Computed values

1. amorphous InGaZnO4 of low density (5.24 g/cm³), O atom (neighbours Ga at 1.84 Å (which has 4 O), Zn at 1.94 Å (4 O), In at 2.08 Å (5 O); 3.29 Å from the defect) at an O vacancy (charge 0; the missing O was bonded to 1 In, 1 Ga and 1 Zn; nearest metals Zn at 1.6 Å, Ga at 1.8 Å, In at 2.5 Å, Zn at 2.6 Å and In at 3.1 Å), 1 eV broadening, energy scale calibrated to ZnO's measured peak: r2SCAN with half a core hole (remark: not checked against measurements; a learned potential made the glass) peak cross-section of the O K-edge absorption (1st of 2 peaks) 1.44 Mb, peak cross-section of the O K-edge absorption (2nd of 2 peaks) 0.57 Mb